Q: What does HSE06 hybrid DFT give for ScInTe₃ (R3m)?
A: The theoretical energy gap is 1.22 eV.

Task: estimate the HSE06 hybrid DFT result for Bi₂MnScO₆ (C2/c).
Answer: theoretical energy gap 3.43 eV

Task: estimate the HSE06 hybrid DFT result for BaSrMgTeO₆ (F4̄3m).
Answer: theoretical energy gap 4.18 eV

Q: What does HSE06 hybrid DFT give for SrCaGe (Pnma)?
A: The theoretical energy gap is 0.87 eV.

Q: What does HSE06 hybrid DFT give for Zn₂SiTe₄ (I4̄2m)?
A: The theoretical energy gap is 1.96 eV.

Task: estimate the HSE06 hybrid DFT result for Sb (antimony) (I4̄3m).
Answer: theoretical energy gap 1.42 eV
When Sb (amorphous) is measured, the band gap is 0.1 eV.

Q: What does r²SCAN+U give for BaSm₂CoO₅ (Immm) (remark: 4f levels left out)?
A: The theoretical energy gap is 2.28 eV.

Q: What does HSE06+D3 give for C7H2N2S2F3 (P-1)?
A: The theoretical energy gap is 1.90 eV.